Calculated properties

compound	space group	case	theory	remark	result
ferroelectric orthorhombic HfO2	-	Y_Hf–C_O, charge 0, spin 1/2, on the O site with 4 Hf at a mean 2.18 Å, about C1 symmetry, nucleus: Hf with 7 O at 1.99 to 2.26 Å, 4.54 Å from the atom with the most spin	DD-PBE0 on HSE06 geometries	the electron may be partly the host's own	spin-up minus spin-down electron count in the atom's Voronoi cell 0.004 electrons
diamond cubic Si	No. 227	Sb_Si–Au_Si, charge -1, spin 1/2, about Cs symmetry, nucleus: Si with 4 Si at 2.36 to 2.37 Å, 3.8 Å from the atom with the most spin, mean of 2 alike	HSE06	-	spin-up minus spin-down electron count in the atom's Voronoi cell 0.042 electrons; atomic s spin population ρs (PAW sphere) 0.003 electrons; local p-channel spin population (PAW-sphere projection) 0.009 electrons; d contribution to the site's PAW-sphere spin magnetisation 0.004 electrons
ordered Hf0.5Zr0.5O2	No. 7	Si_Hf–Al_Zr, polar orthorhombic phase, Hf and Zr in alternate (001) planes, charge 0, spin 1/2, about C1 symmetry, nucleus: Hf with 7 O at 2.00 to 2.74 Å, 2.74 Å from the atom with the most spin	DD-PBE0 on HSE06 geometries	a lower, rearranged state exists	spin-up minus spin-down electron count in the atom's Voronoi cell -0.002 electrons
wurtzite AlN	P63mc	Mg on Al's site next to Si on Al's site, charge +1, spin 1/2, about C1 symmetry, nucleus: Al with 4 N at 1.86 to 1.91 Å, 1.9 Å from the atom with the most spin	DD-PBE0 on HSE06 geometries	-	spin-up minus spin-down electron count in the atom's Voronoi cell -0.003 electrons
3C-SiC	F-43m	Ni on Si's site, 3C polytype, charge +1, spin 1/2, about C3v symmetry, nucleus: C with 3 Si at 1.89 to 1.91 Å and 1 Ni at 1.93 Å, 1.93 Å from the atom with the most spin, mean of 3 alike	r2SCAN on HSE06 geometries	-	spin-up minus spin-down electron count in the atom's Voronoi cell 0.028 electrons
cubic Y2O3	No. 206	Ge_Y–F_O, charge -1, spin 1/2, on the Y site with 6 O at a mean 2.28 Å, about C1 symmetry, nucleus: Y with 1 F at 2.22 Å and 5 O at 2.23 to 2.34 Å, 3.48 Å from the atom with the most spin	PBEsol on HSE06 geometries	-	spin-up minus spin-down electron count in the atom's Voronoi cell 0.061 electrons
hexagonal La2O3	-	Hf_La–Hf_La, charge +1, spin 1/2, about C1 symmetry, nucleus: La with 7 O at 2.38 to 2.73 Å, 3.99 Å from the atom with the most spin	DD-PBE0 on HSE06 geometries	this charge is never the stable one	spin-up minus spin-down electron count in the atom's Voronoi cell 0.006 electrons
diamond-cubic Ge	-	N_Ge–Al_Ge, at the measured lattice, charge -1, spin 1/2, about Cs symmetry, nucleus: Ge with 3 Ge at 2.45 to 2.46 Å, with the most spin	DD-PBE0 on HSE06 geometries	this charge is never the stable one	spin-up minus spin-down electron count in the atom's Voronoi cell 0.351 electrons
C	Fd-3m	O on C's site next to Sn on C's site, charge +1, spin 1/2, about Cs symmetry, nucleus: Sn with 1 O at 1.88 Å and 5 C at 1.88 to 2.58 Å, part of the defect, 2.61 Å from the atom with the most spin	HSE06	-	spin-up minus spin-down electron count in the atom's Voronoi cell 0.014 electrons; atomic s spin population ρs (PAW sphere) -0.002 electrons; local p-channel spin population (PAW-sphere projection) 0.001 electrons; d contribution to the site's PAW-sphere spin magnetisation 0.013 electrons; f-orbital spin population in the atom's PAW sphere 0.006 electrons
alpha-Al2O3	-	Hf_Al–Ca_Al, charge +1, spin 1/2, about C1 symmetry, nucleus: Hf with 6 O at 2.00 to 2.07 Å, part of the defect, 5.35 Å from the atom with the most spin	DD-PBE0 on HSE06 geometries	-	spin-up minus spin-down electron count in the atom's Voronoi cell 0.000 electrons
zinc blende Si0.5Ge0.5	-	Cr_Si, an ordered alloy, charge -1, spin 3/2, about C3v symmetry, nucleus: Si with 4 Ge at 2.40 to 2.41 Å, 3.91 Å from the atom with the most spin, mean of 6 alike	r2SCAN on HSE06 geometries	may be spin-contaminated	spin-up minus spin-down electron count in the atom's Voronoi cell -0.008 electrons
zinc blende GaP	No. 216	Vac_P–Mg_Ga, charge -1, spin 1/2, about Cs symmetry, nucleus: P with 4 Ga at 2.35 to 2.38 Å, 5.85 Å from the atom with the most spin, mean of 2 alike	r2SCAN on HSE06 geometries	-	spin-up minus spin-down electron count in the atom's Voronoi cell 0.036 electrons
hafnon (HfSiO4)	-	Si_Hf–Si_Hf, charge -1, spin 1/2, about C1 symmetry, nucleus: Si with 4 O at 1.67 to 2.07 Å, part of the defect and with the most spin	DD-PBE0 on HSE06 geometries	this charge is never the stable one	spin-up minus spin-down electron count in the atom's Voronoi cell 0.579 electrons
ZB GaAs	-	Sn_Ga–N_As, charge 0, spin 1/2, about C3v symmetry, nucleus: Ga with 4 As at 2.45 to 2.46 Å, 6.47 Å from the atom with the most spin, mean of 3 alike	HSE06	-	spin-up minus spin-down electron count in the atom's Voronoi cell 0.021 electrons; atomic s spin population ρs (PAW sphere) 0.005 electrons; local p-channel spin population (PAW-sphere projection) 0.008 electrons; d contribution to the site's PAW-sphere spin magnetisation 0.003 electrons
tetragonal TiSrO3	-	Ag_Ti, charge 0, spin 1/2, about C1 symmetry, nucleus: Ti with 6 O at 1.87 to 2.05 Å, 3.96 Å from the atom with the most spin, mean of 2 alike	PBEsol on HSE06 geometries	this charge is never the stable one; some of the distortion may be the host's own	spin-up minus spin-down electron count in the atom's Voronoi cell 0.025 electrons